Simulation summary

[DFT (PBEsol)] Li2BaSrB6S12 [P1] (remark: doubtful: it includes the strain energy of another functional's geometry): mixing enthalpy with respect to Cc LiBaB3S6 and Cc LiSrB3S6 = 0.225 meV/atom